Formula	System	Theory	Remark	Result
an interstitial H2 molecule in amorphous In-Ga-Zn oxide (In:Ga:Zn = 1:4:1)	mean over sites beside voids	HSE06 (relaxed in HSE06) + transition-state theory with r2SCAN prefactors	a learned potential made the glass; not checked against measurements	log10 rate constant (s⁻¹) for the lowest-barrier conversion of H2 into one metal-bound H and a hydroxyl, q = 0, T = 100 °C 2.0; log10 rate constant (s⁻¹) for the lowest-barrier conversion of H2 into one metal-bound H and a hydroxyl, q = 0, T = 250 °C 4.9; log10 rate constant (s⁻¹) for the lowest-barrier conversion of H2 into one metal-bound H and a hydroxyl, q = 0, T = 400 °C 6.4
an O vacancy holding one H in amorphous In-Ga-Zn oxide (In:Ga:Zn = 1:3:2)	mean over sites	HSE06 (relaxed in HSE06) + transition-state theory with r2SCAN prefactors	a learned potential made the glass; not checked against measurements	log10 of the hop rate (s⁻¹) for the lowest-barrier H jump between metal atoms, charge state +1, 100 °C -9.5; log10 of the hop rate (s⁻¹) for the lowest-barrier H jump between metal atoms, charge state +1, 250 °C -2.9; log10 of the hop rate (s⁻¹) for the lowest-barrier H jump between metal atoms, charge state +1, 400 °C 0.7
interstitial H2 molecule in a-GaZnO with Ga:Zn = 5:1	mean over sites beside voids	DD-PBE0 + transition-state theory with r2SCAN prefactors	a learned potential made the glass; not checked against measurements	log10 rate constant (s⁻¹) for the lowest-barrier conversion of H2 into one metal-bound H and a hydroxyl, q = 0, T = 100 °C 0.3; log10 rate constant (s⁻¹) for the lowest-barrier conversion of H2 into one metal-bound H and a hydroxyl, q = 0, T = 250 °C 3.6; log10 rate constant (s⁻¹) for the lowest-barrier conversion of H2 into one metal-bound H and a hydroxyl, q = 0, T = 400 °C 5.4
molecular H2 at an interstitial site in a-InGaZnO4 with a reduced density of 4.75 g/cm³	mean over sites beside voids	HSE06 (relaxed in HSE06) + transition-state theory with r2SCAN prefactors	a learned potential made the glass; not checked against measurements	log10 rate constant (s⁻¹) for the lowest-barrier conversion of H2 into one metal-bound H and a hydroxyl, q = 0, T = 100 °C 6.9; log10 rate constant (s⁻¹) for the lowest-barrier conversion of H2 into one metal-bound H and a hydroxyl, q = 0, T = 250 °C 8.2; log10 rate constant (s⁻¹) for the lowest-barrier conversion of H2 into one metal-bound H and a hydroxyl, q = 0, T = 400 °C 8.8
O vacancy holding two H in amorphous In-Zn oxide (In:Zn = 2:1)	mean over sites	HSE06 + transition-state theory with r2SCAN prefactors	a learned potential made the glass; not checked against measurements; in r2SCAN it would probably ionise first at some sites	log10 of the hop rate (s⁻¹) for the lowest-barrier H jump between metal atoms, charge state 0, 100 °C 1.0; log10 of the hop rate (s⁻¹) for the lowest-barrier H jump between metal atoms, charge state 0, 250 °C 4.4; log10 of the hop rate (s⁻¹) for the lowest-barrier H jump between metal atoms, charge state 0, 400 °C 6.4
V_O+2H complex in a-InGaZnO (In:Ga:Zn = 10:1:1)	mean over sites	HSE06 + transition-state theory with r2SCAN prefactors	a learned potential made the glass; not checked against measurements; in r2SCAN it would probably ionise first at some sites	log10 of the hop rate (s⁻¹) for the lowest-barrier H jump between metal atoms, charge state 0, 100 °C -0.2; log10 of the hop rate (s⁻¹) for the lowest-barrier H jump between metal atoms, charge state 0, 250 °C 3.6; log10 of the hop rate (s⁻¹) for the lowest-barrier H jump between metal atoms, charge state 0, 400 °C 5.6
an O vacancy holding one H in amorphous In-Ga-Zn oxide (In:Ga:Zn = 1:2:1)	mean over sites	HISS + transition-state theory with r2SCAN prefactors	a learned potential made the glass; not checked against measurements; in r2SCAN it would probably ionise first at some sites	log10 of the hop rate (s⁻¹) for the lowest-barrier H jump between metal atoms, charge state +1, 100 °C -9.8; log10 of the hop rate (s⁻¹) for the lowest-barrier H jump between metal atoms, charge state +1, 250 °C -3.1; log10 of the hop rate (s⁻¹) for the lowest-barrier H jump between metal atoms, charge state +1, 400 °C 0.6
H interstitial in amorphous In-Zn-O (In:Zn = 1:5)	mean over sites	HSE06 (relaxed in HSE06) + transition-state theory with r2SCAN prefactors	a learned potential made the glass; not checked against measurements	log10(rate/s⁻¹) at T = 100 °C, Grotthuss-type proton hop from O to O with the lowest barrier, charge +1 5.2; log10(rate/s⁻¹) at T = 250 °C, Grotthuss-type proton hop from O to O with the lowest barrier, charge +1 7.5; log10(rate/s⁻¹) at T = 400 °C, Grotthuss-type proton hop from O to O with the lowest barrier, charge +1 8.8
interstitial H in amorphous Ga2O3	mean over sites	HSE06 (relaxed in HSE06) + transition-state theory with r2SCAN prefactors	a learned potential made the glass; not checked against measurements; in r2SCAN it would probably ionise first at some sites	log10 of the hop rate (s⁻¹) for the lowest-barrier H jump between metal atoms, charge state -1, 100 °C 1.2; log10 of the hop rate (s⁻¹) for the lowest-barrier H jump between metal atoms, charge state -1, 250 °C 4.7; log10 of the hop rate (s⁻¹) for the lowest-barrier H jump between metal atoms, charge state -1, 400 °C 6.6
interstitial H in amorphous Ga-Zn oxide (Ga:Zn = 1:2)	mean over sites	HSE06 (relaxed in HSE06) + transition-state theory with r2SCAN prefactors	a learned potential made the glass; not checked against measurements; in r2SCAN it would probably ionise first at some sites	log10 of the hop rate (s⁻¹) for the lowest-barrier H jump between metal atoms, charge state -1, 100 °C 2.2; log10 of the hop rate (s⁻¹) for the lowest-barrier H jump between metal atoms, charge state -1, 250 °C 5.3; log10 of the hop rate (s⁻¹) for the lowest-barrier H jump between metal atoms, charge state -1, 400 °C 7.1
O vacancy with one H inside, in amorphous InGaO (cation ratio In:Ga = 2:1)	mean over sites	HSE06 + transition-state theory with r2SCAN prefactors	a learned potential made the glass; not checked against measurements; in r2SCAN it would probably ionise first at some sites	log10(k/s⁻¹) for the lowest-barrier M–H → hydroxyl conversion at 100 °C, q = +1 -2.6; log10(k/s⁻¹) for the lowest-barrier M–H → hydroxyl conversion at 250 °C, q = +1 1.9; log10(k/s⁻¹) for the lowest-barrier M–H → hydroxyl conversion at 400 °C, q = +1 4.4
an O vacancy holding two H in amorphous In-Ga-Zn oxide (In:Ga:Zn = 5:1:3)	mean over sites	DD-PBE0 + transition-state theory with r2SCAN prefactors	a learned potential made the glass; not checked against measurements	log10 of the hop rate (s⁻¹) for the lowest-barrier H jump between metal atoms, charge state 0, 100 °C 2.3; log10 of the hop rate (s⁻¹) for the lowest-barrier H jump between metal atoms, charge state 0, 250 °C 5.5; log10 of the hop rate (s⁻¹) for the lowest-barrier H jump between metal atoms, charge state 0, 400 °C 7.3
O vacancy holding two H in amorphous In-Ga oxide (In:Ga = 1:2)	mean over sites	HSE06 + transition-state theory with r2SCAN prefactors	a learned potential made the glass; not checked against measurements	log10 of the hop rate (s⁻¹) for the lowest-barrier H jump between metal atoms, charge state 0, 100 °C 1.3; log10 of the hop rate (s⁻¹) for the lowest-barrier H jump between metal atoms, charge state 0, 250 °C 4.7; log10 of the hop rate (s⁻¹) for the lowest-barrier H jump between metal atoms, charge state 0, 400 °C 6.6
one H atom captured in an O vacancy in a-InSnZnO_x (In:Sn:Zn = 3:1:2)	mean over sites	r2SCAN + transition-state theory	a learned potential made the glass; not checked against measurements; in r2SCAN it would probably ionise first at some sites	log10 of the hop rate (s⁻¹) for the lowest-barrier H jump between metal atoms, charge state +1, 100 °C -6.3; log10 of the hop rate (s⁻¹) for the lowest-barrier H jump between metal atoms, charge state +1, 250 °C -0.7; log10 of the hop rate (s⁻¹) for the lowest-barrier H jump between metal atoms, charge state +1, 400 °C 2.4
an O vacancy holding one H in amorphous In-Zn oxide (In:Zn = 1:1)	mean over sites	DD-PBE0 + transition-state theory with r2SCAN prefactors	a learned potential made the glass; not checked against measurements; only 9 of 21 sites gave a value; in r2SCAN it would probably ionise first at some sites	log10 of the hop rate (s⁻¹) for the lowest-barrier H jump between metal atoms, charge state +1, 100 °C -5.4; log10 of the hop rate (s⁻¹) for the lowest-barrier H jump between metal atoms, charge state +1, 250 °C 0.0; log10 of the hop rate (s⁻¹) for the lowest-barrier H jump between metal atoms, charge state +1, 400 °C 3.0
V_O+2H complex in a-InGaZnO (In:Ga:Zn = 3:1:2)	mean over sites	HISS + transition-state theory with r2SCAN prefactors	a learned potential made the glass; not checked against measurements; in r2SCAN it would probably ionise first at some sites; a larger cell would probably lower r2SCAN's barrier at some sites	log10 of the per-second rate, lowest barrier, for 2 M–H → M–H + hydroxyl at charge 0 and 100 °C -4.2; log10 of the per-second rate, lowest barrier, for 2 M–H → M–H + hydroxyl at charge 0 and 250 °C 0.7; log10 of the per-second rate, lowest barrier, for 2 M–H → M–H + hydroxyl at charge 0 and 400 °C 3.4
H interstitial in 2:1:3 (In:Ga:Zn) amorphous In-Ga-Zn oxide	mean over sites	HSE06 (relaxed in HSE06) + transition-state theory with r2SCAN prefactors	a learned potential made the glass; not checked against measurements	log10(rate/s⁻¹) at T = 100 °C, Grotthuss-type proton hop from O to O with the lowest barrier, charge +1 6.6; log10(rate/s⁻¹) at T = 250 °C, Grotthuss-type proton hop from O to O with the lowest barrier, charge +1 8.2; log10(rate/s⁻¹) at T = 400 °C, Grotthuss-type proton hop from O to O with the lowest barrier, charge +1 9.3
an O vacancy in amorphous Ga-Zn oxide (Ga:Zn = 1:1)	mean over sites	HISS + transition-state theory with r2SCAN prefactors	a learned potential made the glass; not checked against measurements	log10 of the vacancy hop rate (s⁻¹), lowest-barrier hop, charge state +2, 100 °C 1.9; log10 of the vacancy hop rate (s⁻¹), lowest-barrier hop, charge state +2, 250 °C 5.1; log10 of the vacancy hop rate (s⁻¹), lowest-barrier hop, charge state +2, 400 °C 6.8
H interstitial in 5:1:6 (In:Ga:Zn) amorphous In-Ga-Zn oxide	mean over sites	DD-PBE0 + transition-state theory with r2SCAN prefactors	a learned potential made the glass; not checked against measurements	log10(rate/s⁻¹) at T = 100 °C, Grotthuss-type proton hop from O to O with the lowest barrier, charge +1 5.9; log10(rate/s⁻¹) at T = 250 °C, Grotthuss-type proton hop from O to O with the lowest barrier, charge +1 7.9; log10(rate/s⁻¹) at T = 400 °C, Grotthuss-type proton hop from O to O with the lowest barrier, charge +1 9.0
interstitial H2 molecule in a-InZnO with In:Zn = 1:2	mean over sites beside voids	r2SCAN + transition-state theory	a learned potential made the glass; not checked against measurements	log10 of the hop frequency (s⁻¹) of H2 over its lowest migration barrier at 100 °C, q = 0 -2.8; log10 of the hop frequency (s⁻¹) of H2 over its lowest migration barrier at 250 °C, q = 0 1.6; log10 of the hop frequency (s⁻¹) of H2 over its lowest migration barrier at 400 °C, q = 0 4.0
H interstitial in 3:1:1 (In:Ga:Zn) amorphous In-Ga-Zn oxide	mean over sites	HSE06 + transition-state theory with r2SCAN prefactors	a learned potential made the glass; not checked against measurements; in r2SCAN it would probably ionise first at some sites	log10 of the hop rate (s⁻¹) for the lowest-barrier H jump between metal atoms, charge state -1, 100 °C 3.0; log10 of the hop rate (s⁻¹) for the lowest-barrier H jump between metal atoms, charge state -1, 250 °C 5.7; log10 of the hop rate (s⁻¹) for the lowest-barrier H jump between metal atoms, charge state -1, 400 °C 7.3
V_O+2H complex in a-InGaZnO (In:Ga:Zn = 2:3:1)	mean over sites	HISS + transition-state theory with r2SCAN prefactors	a learned potential made the glass; not checked against measurements	log10 of the per-second rate, lowest barrier, for 2 M–H → M–H + hydroxyl at charge 0 and 100 °C -8.0; log10 of the per-second rate, lowest barrier, for 2 M–H → M–H + hydroxyl at charge 0 and 250 °C -2.0; log10 of the per-second rate, lowest barrier, for 2 M–H → M–H + hydroxyl at charge 0 and 400 °C 1.5
V_O+2H complex in a-InGaZnO (In:Ga:Zn = 3:2:1)	mean over sites	HSE06 + transition-state theory with r2SCAN prefactors	a learned potential made the glass; not checked against measurements; in r2SCAN it would probably ionise first at some sites	log10 of the per-second rate, lowest barrier, for 2 M–H → M–H + hydroxyl at charge 0 and 100 °C -3.6; log10 of the per-second rate, lowest barrier, for 2 M–H → M–H + hydroxyl at charge 0 and 250 °C 1.1; log10 of the per-second rate, lowest barrier, for 2 M–H → M–H + hydroxyl at charge 0 and 400 °C 3.8
O vacancy binding two H atoms in a-In2O3	mean over sites	DD-PBE0 + transition-state theory with r2SCAN prefactors	a learned potential made the glass; not checked against measurements; in r2SCAN it would probably ionise first at some sites	log10 of the per-second rate, lowest barrier, for 2 M–H → M–H + hydroxyl at charge 0 and 100 °C -2.0; log10 of the per-second rate, lowest barrier, for 2 M–H → M–H + hydroxyl at charge 0 and 250 °C 2.3; log10 of the per-second rate, lowest barrier, for 2 M–H → M–H + hydroxyl at charge 0 and 400 °C 4.8
H interstitial in amorphous In-Ga-O (In:Ga = 1:5)	mean over sites	HISS + transition-state theory with r2SCAN prefactors	a learned potential made the glass; not checked against measurements	log10(rate/s⁻¹) at T = 100 °C, Grotthuss-type proton hop from O to O with the lowest barrier, charge +1 1.9; log10(rate/s⁻¹) at T = 250 °C, Grotthuss-type proton hop from O to O with the lowest barrier, charge +1 5.1; log10(rate/s⁻¹) at T = 400 °C, Grotthuss-type proton hop from O to O with the lowest barrier, charge +1 6.8
V_O+2H complex in a-InGaZnO (In:Ga:Zn = 2:1:1)	mean over sites	DD-PBE0 + transition-state theory with r2SCAN prefactors	a learned potential made the glass; not checked against measurements; a larger cell would probably lower r2SCAN's barrier at some sites	log₁₀(k/s⁻¹), 2 M–H → H2 via the lowest barrier, charge state 0, 100 °C -4.9; log₁₀(k/s⁻¹), 2 M–H → H2 via the lowest barrier, charge state 0, 250 °C 0.4; log₁₀(k/s⁻¹), 2 M–H → H2 via the lowest barrier, charge state 0, 400 °C 3.3
O vacancy with one H inside, in amorphous GaZnO (cation ratio Ga:Zn = 2:1)	mean over sites	HSE06 + transition-state theory with r2SCAN prefactors	a learned potential made the glass; not checked against measurements	log10(k/s⁻¹) for the lowest-barrier M–H → hydroxyl conversion at 100 °C, q = +1 -3.9; log10(k/s⁻¹) for the lowest-barrier M–H → hydroxyl conversion at 250 °C, q = +1 0.9; log10(k/s⁻¹) for the lowest-barrier M–H → hydroxyl conversion at 400 °C, q = +1 3.7
interstitial H in amorphous In-Ga oxide (In:Ga = 3:1)	mean over sites	HSE06 (relaxed in HSE06) + transition-state theory with r2SCAN prefactors	a learned potential made the glass; not checked against measurements	log10(rate/s⁻¹) at T = 100 °C, Grotthuss-type proton hop from O to O with the lowest barrier, charge +1 6.8; log10(rate/s⁻¹) at T = 250 °C, Grotthuss-type proton hop from O to O with the lowest barrier, charge +1 8.3; log10(rate/s⁻¹) at T = 400 °C, Grotthuss-type proton hop from O to O with the lowest barrier, charge +1 9.3
H interstitial in 2:2:1 (In:Ga:Zn) amorphous In-Ga-Zn oxide	mean over sites	DD-PBE0 + transition-state theory with r2SCAN prefactors	a learned potential made the glass; not checked against measurements; in r2SCAN it would probably ionise first at some sites	log10 of the hop rate (s⁻¹) for the lowest-barrier H jump between metal atoms, charge state -1, 100 °C 4.2; log10 of the hop rate (s⁻¹) for the lowest-barrier H jump between metal atoms, charge state -1, 250 °C 6.7; log10 of the hop rate (s⁻¹) for the lowest-barrier H jump between metal atoms, charge state -1, 400 °C 8.1